Simulation summary

Sn6S2SeTe3 in C2/m, (010) surface, 6.4 Å film by BEEF-vdW (remark: doubtful: it includes the strain energy of another functional's geometry) → surface energy 0.45 J/m²
TiRu6Al5 intermetallic in Cmmm, (010) slab, 12.7 Å thick film by r²SCAN+SOC (remark: doubtful: it includes the strain energy of another functional's geometry) → surface energy 2.42 J/m²
Hf4SiP(101) surface in P4/mcc, 10.1 Å thick film by hybrid DFT (HSE06) (remark: doubtful: it includes the strain energy of another functional's geometry) → surface energy 2.23 J/m²
Ti5In in Amm2, (010) surface, 5.9 Å film by DFT (PBEsol) (remark: doubtful: the cells may differ in a second way, such as a distortion that only some of them made, so their differences needn't come from the stated change) → surface energy 1.65 J/m²
Rh3Ni intermetallic in Pm-3m, (111) slab, 8.6 Å thick film by DFT (PBEsol) → surface energy 2.29 J/m²
Sc3SeS2 in Immm, (100) surface, 5.5 Å film by PET-OMat-S (machine-learned potential) → surface energy 0.90 J/m²
rock-salt ZrN(001) surface, 9.1 Å thick film by hybrid DFT (HSE06) (remark: doubtful: it includes the strain energy of another functional's geometry) → surface energy 1.60 J/m²
ScWN3 in P21/m, (010) surface, 6.9 Å film by hybrid DFT (HSE06) → surface energy 1.38 J/m²
Sr2Ag2In in C2/c, (100) surface, 10.3 Å film by hybrid DFT (HSE06) (remark: doubtful: it includes the strain energy of another functional's geometry) → surface energy 0.54 J/m²
In4GaTe3Se2(010) surface in R3m, 4.2 Å thick film by PET-MAD-S 1.6 (machine-learned potential) → surface energy 0.16 J/m²
Zr2MoB6 (zirconium molybdenum boride) in P6/mmm, (10-10) slab, 18.6 Å thick film by r²SCAN+SOC (remark: doubtful: it includes the strain energy of another functional's geometry) → surface energy 2.68 J/m²
InGa2Sn intermetallic in P4/nmm, (100) slab, 9.8 Å thick film by TM (remark: doubtful: it includes the strain energy of another functional's geometry) → surface energy 0.59 J/m²
K4InBr5 in I4/m, (001) surface, 6.5 Å film by HISS (remark: doubtful: it includes the strain energy of another functional's geometry) → surface energy 0.10 J/m²
Np(100) surface in P4/nmm, 11.4 Å thick film by DFT (PBEsol) → surface energy 2.21 J/m²
Sc2V3O8 (scandium vanadium oxide) in C2/m, (100) slab, 14.9 Å thick film by r²SCAN+rVV10 (remark: doubtful: it includes the strain energy of another functional's geometry) → surface energy 1.89 J/m²
BaBi2O6 (barium bismuth oxide) in P-31m, (10-11) slab, 3.7 Å thick film by DFT (PBEsol) → surface energy 0.68 J/m²
SrAu5Zn intermetallic in I-4m2, (100) slab, 10.7 Å thick film by r²SCAN+SOC (remark: doubtful: it includes the strain energy of another functional's geometry) → surface energy 0.97 J/m²
ScZr2Zn5 intermetallic in I4/mmm, (100) slab, 8.9 Å thick film by DFT (LDA) (remark: doubtful: it includes the strain energy of another functional's geometry) → surface energy 1.97 J/m²
ordered Cd0.75Zn0.25Te(010) surface in Pmc21, 15.6 Å thick film by DFT (PBEsol) → surface energy 0.26 J/m²
BaZnGe3 (barium zinc germanide) in I4mm, (100) slab, 9.4 Å thick film by BLYP (remark: doubtful: it includes the strain energy of another functional's geometry) → surface energy 0.27 J/m²
PtCu2 intermetallic in I41/amd, (001) slab, 5.6 Å thick film by r²SCAN+SOC → surface energy 1.93 J/m²
Y2NiGe6 (yttrium nickel germanide) in Amm2, (010) slab, 7.9 Å thick film by DFT (LDA) (remark: doubtful: it includes the strain energy of another functional's geometry) → surface energy 1.29 J/m²
Ag5F4Br(100) surface in I4/m, 7.8 Å thick film by HSEsol (remark: doubtful: it includes the strain energy of another functional's geometry) → surface energy 0.29 J/m²
Na2AuCoO4 (sodium gold cobalt oxide) in Amm2, (010) slab, 9.0 Å thick film by MACE-MPA-0 (machine-learned potential) (remark: not the ground state) → surface energy 0.41 J/m²